First-principles data

crystal & space group & system & method & remark & result \\
\hline
orthorhombic GeSiO4 & Imm2 & - & PET-OMat-S (machine-learned potential) & - & atomic volume 19.2 Å3/atom \\
Mg5Zn3O8 & R3m & -0.75% biaxial strain in the (0001) plane & DFT-r2SCAN & - & calculated E_gap 3.14 eV \\
rhombohedral ZnMgSSe & R3m & - & MACE-MPA-0 (machine-learned potential) & - & atomic volume 23.6 Å3/atom \\
Cd2Zn4S3Te3 & Cm & +3% biaxial strain in the (001) plane & DFT-r2SCAN & - & a 14.26 Å; unit-cell edge length b 4.306 Å; unit-cell parameter c 11.45 Å; crystal density 5.057 g/cm^3; average nearest-neighbor distance ⟨dNN⟩ 2.478 Å; shortest Te–X distance (X in the first shell) 2.614 Å \\
AuCu3-type Pd3Lu & - & - & revPBE & - & ΔHf -0.83 eV/atom \\
monoclinic AuInS3 & C2/c & ε_biax = -1.2% in the (100) plane & DFT-PBEsol & - & direction-averaged hole mass mh (harmonic mean) 2.394 mₑ \\
trigonal ZnMgO2 & P3m1 & - & WC & doubtful: it includes the strain energy of another functional's geometry & ΔHf -2.07 eV/atom \\
bismuth telluroiodide & - & 2D slab & PW91 & - & calculated E_gap 1.50 eV \\